DFT results

When a nanosheet of indium(II) sulfide (two monolayers stacked with a 180° twist, sulfur over hollow sites) is calculated with vdW-DF-cx, the IP is 5.96 eV.